Computed values

According to r2SCAN+U+rVV10, the Tl2MnF5·H2O (100) surface in Cmcm, #63 (top layer Tl, then F) has a moment within spheres of topmost atoms (Mn) of 3.24 μB.

According to r2SCAN+U, the WTiCoO6 (0001) surface in P-31c, #163 (top layer half a plane of Co, then 3 O) has a moment within spheres of topmost atoms (Co) of 2.44 μB.

At the DFT (r2SCAN) level, the CsCl-type CoSi (111) surface in Pm-3m, #221 (top layer half a plane of Si, then Co) shows a moment within spheres of topmost atoms (Co) of 0.69 μB.

At the DFT (r2SCAN) level, the BiEu2S4 (101) surface in Pnma, #62 (top layer S, then Bi and Eu) shows a moment within spheres of topmost atoms (Eu) of 6.56 μB.

At the r2SCAN+U level, the FeB4O7 (100) surface in P21/m, #11 (top layer BO, then 3 O) shows a moment within spheres of topmost atoms (Fe) of 3.45 μB.

According to r2SCAN+U, the (001) surface of K2NaMnO4 in Fddd (ending in K over Na) has a moment within spheres of topmost atoms (Mn) of 1.54 μB.

At the DFT (r2SCAN) level, the zircon-type CrTbO4 (110) surface (top layer 2 O, then TbCr, pattern: 2 of 2 that end so) (remark: 4f moments left out) shows a moment within spheres of topmost atoms (Cr) of 0.39 μB.

At the r2SCAN+U level, the Mn3Ni2O8 (31-1) surface in C2/m, #12 (top layer O, then MnO2) shows a moment within spheres of topmost atoms (Mn) of 2.52 μB and a moment within spheres of topmost atoms (Ni) of 1.63 μB.

According to DFT (r2SCAN), the C15 Mg2Gd (100) surface (top layer half a plane of Mg, then Gd) has a moment within spheres of topmost atoms (Gd) of 7.58 μB.

According to DFT (r2SCAN), the Mn2CaP2 (10-10) surface in P-3m1, #164 (top layer MnP, then Ca) has a moment within spheres of topmost atoms (Mn) of 3.99 μB.

At the DFT (r2SCAN) level, the ReMnSr2O6 (010) surface in P21/c, #14 (top layer O, then O) shows a moment within spheres of topmost atoms (Mn) of 3.74 μB and a moment within spheres of topmost atoms (Re) of 0.22 μB.

At the r2SCAN+rVV10 level, the (10-10) surface of Y6GaBi2 in P-62m (ending in Y over Bi) shows a moment within spheres of topmost atoms (Y) of 0.51 μB.

At the DFT (r2SCAN) level, the FeSb2O6 (001) surface in P42/mnm, #136 (top layer half a plane of FeO2, then SbO2) shows a moment within spheres of topmost atoms (Fe) of 3.57 μB.

At the r2SCAN+rVV10 level, the YbLaSe3 (011) surface in Cmcm, #63 (top layer Se, then Se, Se and La2Yb2) shows a moment within spheres of topmost atoms (Yb) of 0.62 μB.

At the r2SCAN+rVV10 level, the GdTe2 (111) surface in P4/nmm, #129 (top layer Gd, then Te) shows a moment within spheres of topmost atoms (Gd) of 7.03 μB.

According to DFT (r2SCAN), the V2GaO5 (001) surface in P-1, #2 (top layer half a plane of O, then 2 O and GaVO2) has a moment within spheres of topmost atoms (V) of 0.99 μB.